With ωB97M-V//r²SCAN+rVV10, we obtain for the reaction O-H* + Mn(EtCp)2 → O-Mn(EtCp)* + EtCpH (Mn(EtCp)2 = bis(ethylcyclopentadienyl)manganese) on a-SiO2 (4.1 OH/nm²) (1.45 nm² cell) (remark: not checked against measurements; one patch of a glass that a learned potential made; the slab has a lower form) a desorption energy of the gaseous product of 1.30 eV.